{"compound": "amorphous InGaZnO4 (cooled at 270 K/ps)", "system": "O atom (neighbours Zn at 1.91 Å (which has 4 O), Ga at 1.97 Å (5 O), In at 2.10 Å (5 O); 3.74 Å from the defect) at an O vacancy holding one H (charge -1; as H on metal; the missing O was bonded to 2 In and 2 Ga; nearest metals Ga at 2.1 Å, In at 2.4 Å, Ga at 2.4 Å, In at 2.8 Å and In at 3.2 Å)", "method": "HSE06 ΔSCF on r2SCAN geometries", "remark": "not checked against measurements; a learned potential made the glass; it may ionize in a larger cell; metals trap two of the electrons, and in HSE06 such forms are almost never as stable as charge +1; includes a lasting rearrangement of the glass; without the cell's charged background, about 0.2 eV higher per unit of positive charge", "ΔE_B(O 1s) with respect to the pristine-film O average [eV]": -0.60}
{"compound": "α-quartz SiO2", "space_group": "P3221, no. 154", "system": "point defect Te_{O}, charge 0, atom: O with 2 Si at 1.61 to 1.63 Å, 3.5 Å from the defect", "method": "PBEsol ΔSCF on r2SCAN geometries", "remark": "such values missed their lab check", "ΔE_B(O 1s) relative to the perfect crystal [eV]": -0.06}